Simulation summary

At the r²SCAN + one-dimensional multiphonon theory with HSE06 coupling level, zinc at the silicon position (Zn_Si) in alpha-quartz SiO2 (spin-polarized, total moment 0 μB at charge state 0 and 1 μB at charge state -1) (remark: the spin is unsure; a lower electronic state was found; one vibration describes it poorly; from an extrapolated curve; near or past the s-wave limit, so it only shows fast capture; such values missed their lab check badly, and real capture can be far faster) shows an electron capture cross-section σn at 300 K via direct multiphonon emission, defect charge q = 0 before capture of 7.7e-14 cm².

According to HSE06 + one-dimensional multiphonon theory, a substitutional rhodium impurity (Rh_Ge) in Ge (spin-polarized, total moment 1 μB at charge state 0 and 0 μB at charge state -1) (remark: from an extrapolated curve; other routes probably dominate; such values missed their lab check badly, and real capture can be far faster) has a σp(T = 300 K) for direct multiphonon capture of a hole at a defect of charge -1 of 6.1e-15 cm², a σp(T = 150 K) for direct multiphonon capture of a hole at a defect of charge -1 of 5.7e-16 cm², a σp(T = 450 K) for direct multiphonon capture of a hole at a defect of charge -1 of 1.4e-14 cm², a direct multiphonon hole capture coefficient at 300 K for the defect in charge state -1 of 1.2e-07 cm³/s and an apparent activation energy Eσ for hole capture at charge -1, from the cross-section near 300 K of 0.07 eV.

At the HISS + one-dimensional multiphonon theory with HSE06 coupling level, an oxygen self-interstitial (O_i) in m-HfO2 (spin-polarized, total moment 1 μB at charge state -1 and 0 μB at charge state -2) (remark: one charge is never the lowest (negative U); such values missed their lab check badly, and real capture can be far faster) shows an electron capture cross-section σn at 300 K via direct multiphonon emission, defect charge q = -1 before capture of 3e-22 cm².

According to HSE06 + one-dimensional multiphonon theory, the vacancy–lithium complex (v_In–Li_Zn) in Ga1 In1 O4 Zn1 (P2/m) (ordered-cation cell, In site, coordination number 6 (O), d_avg = 2.19 Å, M = 1 μB (q = -1), M = 2 μB (q = -2), metastable at q = -1) (remark: may be a broken-symmetry spin state; one charge is never the lowest (negative U); from an extrapolated curve; near or past the s-wave limit, so it only shows fast capture; such values missed their lab check badly, and real capture can be far faster) has a σp(T = 300 K) for direct multiphonon capture of a hole at a defect of charge -2 of 2e-12 cm², a σp(T = 150 K) for direct multiphonon capture of a hole at a defect of charge -2 of 4.2e-12 cm², a σp(T = 450 K) for direct multiphonon capture of a hole at a defect of charge -2 of 1.2e-12 cm², a direct multiphonon hole capture coefficient at 300 K for the defect in charge state -2 of 1.6e-05 cm³/s and an apparent activation energy Eσ for hole capture at charge -2, from the cross-section near 300 K of -0.03 eV.

At the HSE06 + one-dimensional multiphonon theory level, germanium at the nitrogen position (Ge_N) in Ga1 N1 (μ_tot(q = +4) = 1 μB, μ_tot(q = +3) = 2 μB, q = +4 in a metastable atomic configuration) (remark: it has rearranged away from the named sites; one charge is never the lowest (negative U); the same atoms are lower as another defect; the spin is unsure; a lower electronic state was found; one vibration describes it poorly; the repulsion is overstated; such values missed their lab check badly, and real capture can be far faster) shows a σp(T = 300 K) for direct multiphonon capture of a hole at a defect of charge +3 of 2.3e-23 cm², a σp(T = 450 K) for direct multiphonon capture of a hole at a defect of charge +3 of 1.1e-21 cm², a direct multiphonon hole capture coefficient at 300 K for the defect in charge state +3 of 2.3e-16 cm³/s and an apparent activation energy Eσ for hole capture at charge +3, from the cross-section near 300 K of 0.28 eV.

According to HSE06 + one-dimensional multiphonon theory, zinc at the silicon position (Zn_Si) in N2 O1 Si2 (Cmc2_1) (μ_tot(q = +1) = 3 μB, μ_tot(q = 0) = 2 μB, q = 0 in a metastable atomic configuration) (remark: the spin is unsure; near or past the s-wave limit, so it only shows fast capture; such values missed their lab check badly, and real capture can be far faster) has a σp(T = 300 K) for direct multiphonon capture of a hole at a defect of charge 0 of 2.1e-14 cm², a σp(T = 150 K) for direct multiphonon capture of a hole at a defect of charge 0 of 3e-14 cm², a σp(T = 450 K) for direct multiphonon capture of a hole at a defect of charge 0 of 1.6e-14 cm², a direct multiphonon hole capture coefficient at 300 K for the defect in charge state 0 of 1.6e-07 cm³/s and an apparent activation energy Eσ for hole capture at charge 0, from the cross-section near 300 K of -0.02 eV.

According to DD-r²SCAN + one-dimensional multiphonon theory with HSE06 coupling, tin at the aluminum position (Sn_Al) in Al1 N1 (spin-polarized, total moment 1 μB at charge state 0 and 0 μB at charge state -1) (remark: one charge is never the lowest (negative U); one vibration describes it poorly; near or past the s-wave limit, so it only shows fast capture; such values missed their lab check badly, and real capture can be far faster) has an electron capture cross-section σn at 300 K via direct multiphonon emission, defect charge q = 0 before capture of 1.1e-13 cm².

According to r²SCAN + one-dimensional multiphonon theory with HSE06 coupling, a silicon–nitrogen divacancy (v_Si–v_N) in β-Si3N4 (N site type: 3 × Si at mean 1.74 Å, spin polarization 1 μB at q = 0 and 0 μB at q = -1, metastable minimum used for q = 0) (remark: from an extrapolated curve; near or past the s-wave limit, so it only shows fast capture; such values missed their lab check badly, and real capture can be far faster) has a σp(T = 300 K) for direct multiphonon capture of a hole at a defect of charge -1 of 7e-13 cm².

At the r²SCAN + one-dimensional multiphonon theory with HSE06 coupling level, rhenium at the silicon position (Re_Si) in 4H-SiC (at a cubic (k) Si lattice site, total spin moment 2 μB in the +1 charge state and 1 μB in the 0 charge state) (remark: other routes probably dominate; such values missed their lab check badly, and real capture can be far faster) shows a σp(T = 300 K) for direct multiphonon capture of a hole at a defect of charge 0 of 1.3e-24 cm².

At the HSE06 + one-dimensional multiphonon theory level, Se on O's site in alpha-Al2O3 (R-3c) (net spin 0 μB at charge +2 and 1 μB at charge +1) (remark: one charge is never the lowest (negative U); a lower electronic state was found; one vibration describes it poorly; such values missed their lab check badly, and real capture can be far faster) shows a σp(T = 300 K) for direct multiphonon capture of a hole at a defect of charge +1 of 7.1e-18 cm², a σp(T = 150 K) for direct multiphonon capture of a hole at a defect of charge +1 of 1e-18 cm², a σp(T = 450 K) for direct multiphonon capture of a hole at a defect of charge +1 of 1.6e-17 cm², a direct multiphonon hole capture coefficient at 300 K for the defect in charge state +1 of 5.7e-11 cm³/s and an apparent activation energy Eσ for hole capture at charge +1, from the cross-section near 300 K of 0.06 eV.

According to r²SCAN + one-dimensional multiphonon theory with HSE06 coupling, phosphorus at the oxygen position (P_O) in bixbyite In2O3 (Ia-3) (spin-polarized, total moment 1 μB at charge state +2 and 0 μB at charge state +1) (remark: it has rearranged away from the named sites; one charge is never the lowest (negative U); other routes probably dominate; such values missed their lab check badly, and real capture can be far faster) has an electron capture cross-section σn at 300 K via direct multiphonon emission, defect charge q = +2 before capture of 7.8e-15 cm².

According to DD-r²SCAN + one-dimensional multiphonon theory with HSE06 coupling, platinum at the hafnium position (Pt_Hf) in Hf1 O4 Zr1 (Pc) (μ_tot(q = -2) = 0 μB, μ_tot(q = -3) = 1 μB, q = -2 in a metastable atomic configuration) (remark: it has rearranged away from the named sites; one charge is never the lowest (negative U); from an extrapolated curve; other routes probably dominate; such values missed their lab check badly, and real capture can be far faster) has an electron capture cross-section σn at 300 K via direct multiphonon emission, defect charge q = -2 before capture of 1.8e-19 cm².